Calculated properties

At the r2SCAN level, one S atom captured by the Ti monovacancy in TiSi (Pnma, no. 62) (remark: not checked against measurements) shows a log₁₀ cv for 50% S trapping at 100 °C (cv in vacancies per host atom) of -41.6, a log₁₀ cv for 50% S trapping at 400 °C (cv in vacancies per host atom) of -23.3 and a log₁₀ cv for 50% S trapping at 800 °C (cv in vacancies per host atom) of -14.8.
According to PBEsol on rescaled r2SCAN geometries, one S atom captured by the Mo monovacancy in MoSi2 (I4/mmm, no. 139) (remark: not checked against measurements) has a log₁₀ cv for 50% S trapping at 100 °C (cv in vacancies per host atom) of -65.1, a log₁₀ cv for 50% S trapping at 400 °C (cv in vacancies per host atom) of -36.3 and a log₁₀ cv for 50% S trapping at 800 °C (cv in vacancies per host atom) of -23.0.
According to r2SCAN, S trapped at a vacancy of Si in Ni3Si (Pm-3m) (remark: not checked against measurements; the small cell strains the interstitial, raising its energy) has a log₁₀ cv for 50% S trapping at 100 °C (cv in vacancies per host atom) of -74.9, a log₁₀ cv for 50% S trapping at 400 °C (cv in vacancies per host atom) of -41.9 and a log₁₀ cv for 50% S trapping at 800 °C (cv in vacancies per host atom) of -26.7.
At the PBEsol on rescaled r2SCAN geometries level, one S atom captured by the O monovacancy in IrO2 (P4_2/mnm, no. 136) (remark: not checked against measurements) shows a log₁₀ cv for 50% S trapping at 100 °C (cv in vacancies per host atom) of -69.4, a log₁₀ cv for 50% S trapping at 400 °C (cv in vacancies per host atom) of -38.5 and a log₁₀ cv for 50% S trapping at 800 °C (cv in vacancies per host atom) of -24.2.